First-principles data

We ran GGA-PBEsol on N substituting for O (next to 1 Ge) in Hf2GeSiO8 (I-4) (6.25% N) and found that its calculated widest gap near the Fermi level is 2.805 eV and its calculated gap between filled and empty levels is 1.049 eV. When orthorhombic Cs2Au2Br3Cl3(110) surface (Fmm2) (4.0 Å film) is calculated with GGA-PBE, the distance between the film's outermost nuclei is 2.819 Å. When tetragonal ordered Mg0.6Zn0.4O(110) surface (I4/mmm) (6.4 Å film) is calculated with rigid-ion Morse (force field), the surface energy is 1.1 J/m². Experimentally, GaSe (phase not stated) has an electron affinity of 3.35 eV. We ran PBE+D3(BJ) on a 2D form of gamma-gallium selenide (3 layers) and found that its electron affinity is 4.1 eV. When N substituting for O (next to 4 Al) in Al4SnO8 (C2/m) (1 in 24) is calculated with GGA-PBEsol, the net spin moment of the cell is 1 μB and the largest spin moment on one atom is 0.439 μB. When Mo substituting for W in Ta3WN4 (P-6m2) (1 in 4) is calculated with GGA-PBE, the lattice constant a is 2.941 Å, the lattice constant c is 11.53 Å, the mean distance from the doped site to its 6 nearest neighbours is 2.226 Å and the change in volume per atom is -0.053 %. We ran GGA-PBE on rock-salt TaC (Fm-3m) and found that its density of states within about 0.2 eV of the Fermi level is 0.311 states/eV per atom and its mean Fermi velocity is 9.653 10⁵ m/s. When a 2D form of monoclinic HfZr2TiSe8 (P2/m) (1 layer) is calculated with rev-vdW-DF2, the electron affinity is 5.5 eV.